First-principles data

ZnInGaS4 (No. 82), temperature: 300, doping: 19
functional: a constant relaxation time in r2SCAN
CRTA Seebeck coefficient α at 300 K for 10¹⁹ cm⁻³ electron doping: -133 μV/K
p-type Seebeck coefficient S (10¹⁹ cm⁻³, 300 K, CRTA): 483 μV/K